Calculations on ZrGe3 (Cmcm, No. 63) with r2SCAN+rVV10 yield a volume of 18.2 Å3/atom.
Calculations on IrY2LaCl3 (P2_1/m, No. 11) with r2SCAN yield a net magnetization of 0.00 Bohr magnetons per atom.
Calculations on GaCsGe5AsTe (Amm2, No. 38) with r2SCAN yield a calculated density of 5.16 g/cm³, an atomisation energy per atom of 3.34 eV per atom and a total DOS at the Fermi energy of 0.186 per eV per atom.
With r2SCAN+rVV10 with independent particles and HSE06's gap, at long wavelengths, we obtain for wurtzite-derived beta-GaCuO2 a Δn(ω→0) in the IPA of 0.107 and a static refractive index in the independent-particle approximation of 2.25.